According to PBEsol, C2 Hf1 N2 Zr3 (space group Pmm2, No. 25) has a ΔE$_f$ of -1.51 eV atom⁻¹.
According to LDA, SnCd4SeTe4 (space group R3m) has a ΔE$_f$ of -0.28 eV atom⁻¹.
According to PBE, C1 Fe11 Sm1 Ti1 (space group Imm2, No. 44) has a ΔE$_f$ of -0.07 eV atom⁻¹.
At the PET-MAD-S 1.6 (machine-learned potential) level, Hf1 N3 Ti2 (space group I4/mmm, No. 139) shows a ΔE$_f$ of -1.96 eV atom⁻¹.
At the r2SCAN level, Al2 C4 Nb3 Ti3 (space group P3m1, No. 156) shows a ΔE$_f$ of -0.82 eV atom⁻¹.
At the AM05 level, BiScO3 (space group R3m) (remark: doubtful: it includes the strain energy of another functional's geometry) shows a ΔE$_f$ of -2.34 eV atom⁻¹.
According to PBE, Pt2 Se3 Zn1 (space group P$\bar{3}$m1, No. 164) (remark: doubtful: it includes the strain energy of another functional's geometry) has a ΔE$_f$ of -0.23 eV atom⁻¹.
At the PBE level, Pd1 Ru4 Si1 (space group P$\bar{6}$m2, No. 187) shows a ΔE$_f$ of 0.18 eV atom⁻¹.
At the r2SCAN level, N2 Nb1 Ti1 (space group I4$_1$/amd, No. 141) (remark: doubtful: it includes the strain energy of another functional's geometry) shows a ΔE$_f$ of -1.47 eV atom⁻¹.
According to PBEsol, Hf1 Si4 Ta3 (space group Pm, No. 6) has a ΔE$_f$ of -0.57 eV atom⁻¹.
At the SevenNet-l3i5 (machine-learned potential) level, Sc2 Si1 Zn1 (space group P4/mmm, No. 123) shows a ΔE$_f$ of -0.57 eV atom⁻¹.
At the PET-OMat-S (machine-learned potential) level, RuCoAl2 (space group P4/mmm) shows a ΔE$_f$ of -0.61 eV atom⁻¹.
At the PBE level, CaHfNP (space group R3m) shows a ΔE$_f$ of -1.28 eV atom⁻¹.
According to PBEsol, Hf1 N3 Ti1 V1 (space group P3m1, No. 156) has a ΔE$_f$ of -1.66 eV atom⁻¹.
At the PBEsol level, a sheet of Mo2S3Se shows a ΔE$_f$ of -0.91 eV atom⁻¹.
According to optB88-vdW, ordered MoS$_{1.5}$Te$_{0.5}$ (space group P3m1, No. 156) (remark: doubtful: it includes the strain energy of another functional's geometry) has a ΔE$_f$ of -0.79 eV atom⁻¹.
According to PBE, ordered Hf$_{0.25}$Ti$_{0.75}$S$_2$ (space group I$\bar{4}$2m, No. 121) has a ΔE$_f$ of -1.08 eV atom⁻¹.
According to PBE, Al1 As3 Sc2 (space group P$\bar{6}$m2, No. 187) has a ΔE$_f$ of -0.86 eV atom⁻¹.
At the MS2 level, Si2 Ta1 Zr1 (space group Pmm2, No. 25) (remark: doubtful: it includes the strain energy of another functional's geometry) shows a ΔE$_f$ of -0.28 eV atom⁻¹.
According to SevenNet-l3i5 (machine-learned potential), In2AsP (space group P-4m2) has a ΔE$_f$ of -0.24 eV atom⁻¹.
At the PBEsol level, C3 N1 Zr4 (space group Pm$\bar{3}$m, No. 221) shows a ΔE$_f$ of -1.33 eV atom⁻¹.
According to PBE, Ag1 Ni1 (space group R$\bar{3}$m, No. 166) has a ΔE$_f$ of 0.27 eV atom⁻¹.
At the LDA level, Cs3AgO (space group P63/mmc) (remark: doubtful: it includes the strain energy of another functional's geometry) shows a ΔE$_f$ of -0.70 eV atom⁻¹.
According to LDA, PbTiO2S (space group P4/mmm) has a ΔE$_f$ of -2.01 eV atom⁻¹.